According to MACE-MPA-0 (machine-learned potential), NbW3Si8 (Cmmm) has a bulk modulus B$_0$ of 285 GPa.